Computed values

According to r2SCAN+D3(BJ), ordered SnS0.5Te0.5Se [Cm] has a calculated direct gap Eg,dir of 1.489 eV.
According to GW (G0W0@r2SCAN), ordered In0.5Al0.5P0.75Sb0.25 [R3m] ((11-20) plane strained biaxially by +2%, remaining dimensions unchanged) has a calculated direct gap Eg,dir of 1.001 eV.
At the GW (G0W0@HSE06) level, BaSiP2O8 [C2/m] (under an applied pressure of 3 GPa) shows a calculated direct gap Eg,dir of 8.886 eV.
At the revM06 level, InAl2P3 [P3m1] (ε_biax = -0.5% in the (0001) plane) shows a calculated direct gap Eg,dir of 4.135 eV.
At the GW (G0W0@r2SCAN) level, BaScSiF [P4/nmm] (ε_biax = -0.75% in the (100) plane) shows a calculated direct gap Eg,dir of 1.737 eV.
According to hybrid DFT (HSE06), tin(IV) oxide [Pbca] ((001) plane strained biaxially by +1.5%, remaining dimensions unchanged) has a calculated direct gap Eg,dir of 2.253 eV, a strain energy Es of 2.414 meV atom⁻¹ and an average in-plane stress (tensile positive) of -0.135 GPa. In experiments on unstrained SnO2 (P42/mnm), the band gap is 3.5 eV (approximate).
According to SCAN0, BaCaSnO4 [Cmcm] has a calculated direct gap Eg,dir of 5.518 eV.
At the HISS level, Ca4Au2SbP [P2/m] (remark: doubtful: the gap is so narrow that the bands may be crossed or inverted) shows a calculated direct gap Eg,dir of 0.118 eV.
According to HISS, barium nickel trioxide [P63mc] has a calculated direct gap Eg,dir of 3.756 eV.
At the CAM-B3LYP level, AgIn2PSe2 [I-4m2] shows a calculated direct gap Eg,dir of 3.489 eV.
At the DFT-PBEsol level, IrAsTe [P213] (at the lattice parameters of IrSbTe) shows a calculated direct gap Eg,dir of 1.254 eV.
According to DFT (r2SCAN), Ag5AlF8 [C2/m] has a calculated direct gap Eg,dir of 1.066 eV.
At the GW (G0W0@HSE06) level, RbCdAs [P4/nmm] (at the lattice parameters of KCdAs) shows a calculated direct gap Eg,dir of 1.318 eV.
According to TASK, CrGe2 [P6222] (at the lattice parameters of CrSi2) has a calculated direct gap Eg,dir of 0.660 eV.
According to CAM-B3LYP, mercuric cyanamide [P21/c] (ε_biax = -1.5% in the (010) plane) has a calculated direct gap Eg,dir of 6.397 eV.
According to DFT (r2SCAN), ordered Mg0.2Zn0.8Se0.2Te0.8 [R3m] (under an applied pressure of 2 GPa) has a calculated direct gap Eg,dir of 1.327 eV.